Computed values

crystal & space group & case & method & remark & result \\
\hline
a-InGaO (In:Ga = 1:1) & - & O atom (neighbours In at 2.19 Å (which has 4 O), In at 2.20 Å (5 O), In at 2.21 Å (6 O), In at 2.24 Å (5 O); 2.76 Å from the defect) at an O vacancy (charge 0; the missing O was bonded to 2 In and 1 Ga; nearest metals Ga at 1.7 Å, In at 1.9 Å, In at 2.0 Å, Ga at 3.7 Å and In at 3.7 Å) & r²SCAN ΔSCF & not checked against measurements; a learned potential made the glass; the structure isn't a minimum in HSE06 & O 1s core-level shift (CLS) from the mean O binding energy in the pristine film -0.18 eV \\
NH$_{2}$/H-terminated Si(100)-(2×1) (one of each per dimer, all NH$_{2}$ on the same side of the dimer row) & - & C atom (in C3H9Si; bonded to 3 H and Si; one of 3 alike) of the adsorbed product of the step N-H* + SiMe3(NMe2) → N-SiMe3* + HNMe2, coverage = 0.85/nm2 & HSE06 ΔSCF on r²SCAN+rVV10 geometries & not checked against measurements; the product may have lower forms & ΔBE(C 1s) vs. C bonded to 3 H and 1 Si in Me3SiNMe2(g) -0.93 eV \\
the reaction cyclo[CH(SiCl3)CHCHCHCH]* → cyclo[CH(SiCl2)CHCHCHCH]* + Cl* on Co/Si-terminated CoSi2(110) & - & - & optB88-vdW//rev-vdW-DF2 & not checked against measurements & reaction energy for separately adsorbed reactants and products -0.69 eV \\
amorphous InGaZnO4 of low density (5.53 g/cm³) & - & O atom (of a hydroxyl; neighbours In at 2.26 Å (which has 6 O), In at 2.30 Å (6 O), In at 2.46 Å (6 O); H at 0.970 Å; 0.97 Å from the defect) at interstitial H (charge -1; as a hydroxyl; nearest metals In at 2.5 Å, In at 2.7 Å, Zn at 2.7 Å, In at 2.7 Å and In at 2.9 Å) & HSE06 on r²SCAN geometries & such values missed their lab check; a learned potential made the glass; metals trap two of the electrons, and in HSE06 such forms are almost never as stable as charge +1; includes a lasting rearrangement of the glass; the sign means little, as η is near 1 & ¹⁷O quadrupole coupling constant (C_Q) -6.01 MHz; EFG asymmetry parameter η 0.92 \\
Ca and Ge co-doped wurtzite AlN (8.33% and 8.33% of cation sites, respectively) & - & 0 GPa, Al$_{40}$Ca$_{4}$Ge$_{4}$N$_{48}$ quasirandom supercell, single configuration & r²SCAN+rVV10 & - & average Born effective charge of Al perpendicular to the c axis 2.55 e; average Born effective charge of Al along the c axis 2.69 e; average Born effective charge of Ca perpendicular to the c axis 2.15 e; average Born effective charge of Ca along the c axis 2.24 e; average Born effective charge of Ge perpendicular to the c axis 3.04 e; average Born effective charge of Ge along the c axis 3.27 e \\
HF attack on Si(OH)$_{3}$-OH in water with cleavage of the Si-O bond & - & 3 added explicit waters, c(etchant) = 1 mol/L, along the associative path & ωB97M-V/SMD//B3LYP-D4 & this method missed its lab check & relative electronic energy of the pre-reactive complex (separated reactants set to zero) -34.0 kJ mol⁻¹; TS1 electronic energy relative to the free reactants (Si-F bond forms) -1.6 kJ mol⁻¹; E$_{el}$(INT1, adduct) − E$_{el}$(separated reactants) -34.6 kJ mol⁻¹; electronic energy of the second transition state (hydrogen transfer) with respect to the isolated reactants -35.3 kJ mol⁻¹; electronic energy of the second intermediate (adduct) relative to the isolated reactants -47.2 kJ mol⁻¹; electronic energy of the silicon–oxygen bond cleavage transition state (TS3) referenced to the infinitely separated reactants -39.8 kJ mol⁻¹ \\
amorphous In-Ga-Zn oxide (In:Ga:Zn = 3:1:2) & - & O atom (bonded to 1 In, 1 Ga and 2 Zn at 1.83 to 2.34 Å), defect-free, quenched sample 5 & r²SCAN with semicore states & such values missed their lab check; a learned potential made the glass; the sign means little, as η is near 1 & ¹⁷O quadrupole coupling constant (C_Q) 3.31 MHz \\
hydroxylated (-111) surface of monoclinic HfO$_{2}$ with 2.3 terminal and 2.3 bridging OH groups per nm² & - & reacted H2Se (split into HSe (on Hf) and H (on O)), coverage = 0.76/nm2 & r²SCAN on r²SCAN+rVV10 geometries & other products may be lower & adsorbate-induced vacuum level shift relative to the adsorbate-free surface 0.17 eV \\
solid In2(C7H17N2O)2(Me)4 (C7H17N2O has SMILES CN(C)CC([O-])CN(C)C) & - & molecular crystal, space group P-1, 1 formula unit per primitive cell, an ordered model of a disordered crystal & r²SCAN-D4//rev-vdW-DF2 & the same calculation in rev-vdW-DF2 missed its lab check on differences between like compounds; melting and decomposition are ignored; this method overstates metal-organics' vapor pressures, on average over tenfold; a very soft mode may overstate the entropy and pressure & log10 VP (Pa, 25 °C) -4.7; log10 VP (Pa, 150 °C) 1.8; log10 VP (Pa, 200 °C) 3.4; log10 VP (Pa, 250 °C) 4.7; T$_{sub}$(P$_{vap}$ = 1 Torr) 433 K \\
Si–O bond cleavage by H$_{3}$PO$_{4}$ in the low-k organosilicate cluster model Si(CH$_{3}$)(OH)$_{2}$-OSiH$_{3}$ in aqueous solution & - & 3 added explicit waters, c(etchant) = 1 mol/L, along the associative path & PBE0-D3(BJ)/SMD//B3LYP-D4 & this method missed its lab check & G$_{rel}$ of the reactant complex (RC) at 25 °C, with the infinitely separated reactants set to zero 14.2 kJ mol⁻¹; Gibbs free energy change at 25 °C from the separated reactants to transition state 1 (Si-O bond-forming step) 72.2 kJ mol⁻¹; free energy of the adduct intermediate relative to the isolated reactants at 25 °C 66.3 kJ mol⁻¹; Gibbs free energy of TS2 (Si–O bond cleavage with H transfer) relative to the separated reactants at 25 °C 82.2 kJ mol⁻¹; Gibbs free energy of the product complex relative to the separated reactants at 25 °C 14.3 kJ mol⁻¹ \\
β-Ga2O3 & C2/m & Os on Ga's site, in its lowest form at each charge & r2SCAN & not checked against measurements & relaxation volume at charge +2, Fermi level at the top of the valence band 3.8 Å^3; relaxation volume ΔV$_{rel}$ of the +2 charge state, Fermi energy at the conduction band edge 18.2 Å^3 \\
BO* dissociation to B* and O* on the Mo(110) surface & - & - & rev-vdW-DF2 & this method missed its lab check & reaction barrier measured from the adsorbed reactant 1.05 eV \\